DFT results

LDA (VWN) predicts that Nb₅Cr [Cmmm, No. 65] has an electronic DOS in a window of about ±0.4 eV centered on the Fermi energy of 1.257 states/eV per atom. r²SCAN gives AlB2-type CaSi2 [P6/mmm] an electronic DOS in a window of about ±0.4 eV centered on the Fermi energy of 0.467 states/eV per atom, an orientationally averaged unscreened plasma frequency of 6.241 eV, a bare in-plane plasma frequency ωp,ab of 7.156 eV, a mean ρ0 × λ over crystal directions of 10.11 10⁻¹⁶ Ω m² and an in-plane ρλ product of 7.856 10⁻¹⁶ Ω m². r²SCAN gives HfCdGa₂ [C2/m, No. 12] an electronic DOS in a window of about ±0.4 eV centered on the Fermi energy of 0.296 states/eV per atom and a maximum phonon frequency at Γ (simulation cell) of 195.9 1/cm. LDA+SOC predicts that Ti₂SSeTe₂ [P3m1, No. 156] has an electronic DOS in a window of about ±0.4 eV centered on the Fermi energy of 0.556 states/eV per atom. HSE predicts that Zr2Se [Cmcm] has an electronic DOS in a window of about ±0.4 eV centered on the Fermi energy of 0.435 states/eV per atom. GGA-PBEsol gives Ta₂Nb₂NiPd [P4mm, No. 99] an electronic DOS in a window of about ±0.4 eV centered on the Fermi energy of 0.796 states/eV per atom and a formation energy referenced to the P4/nmm phases of TaNbPd and TaNbNi of 3.922 meV/atom. HSE gives Ti₂VZn [Cmmm, No. 65] an electronic DOS in a window of about ±0.4 eV centered on the Fermi energy of 0.903 states/eV per atom. SOGGA11 gives MoIr₃ [P6₃/mmc, No. 194] an electronic DOS in a window of about ±0.4 eV centered on the Fermi energy of 0.653 states/eV per atom. HSE gives Ti3MgN2 [P63/mmc] an electronic DOS in a window of about ±0.4 eV centered on the Fermi energy of 0.345 states/eV per atom. GGA-PBEsol predicts that Zr₂TiCo₆Ge₃ [Immm, No. 71] has an electronic DOS in a window of about ±0.4 eV centered on the Fermi energy of 0.528 states/eV per atom, a spin polarization ratio near the Fermi energy of -7.73 %, a VRH shear modulus G of 74.20 GPa, an aggregate Young's modulus Y (VRH) of 197.4 GPa, a maximum phonon frequency at Γ (simulation cell) of 273.2 1/cm and a largest atomic spin magnetic moment of 1.030 μ_B. r²SCAN gives Pd₂Ni₄Zn₅Cd [I4/mmm, No. 139] an electronic DOS in a window of about ±0.4 eV centered on the Fermi energy of 0.355 states/eV per atom, a maximum phonon frequency at Γ (simulation cell) of 239.3 1/cm and a formation energy referenced to the P4/mmm phases of PdNi₂Zn₃ and PdNi₂Cd₃ of 24.73 meV/atom. LDA gives YMg₃Pt₄Sb₄ [P4̄3m, No. 215] (remark: doubtful) an electronic DOS in a window of about ±0.4 eV centered on the Fermi energy of 0.351 states/eV per atom and a formation energy referenced to the F4̄3m phases of MgPtSb and YPtSb of 21.18 meV/atom.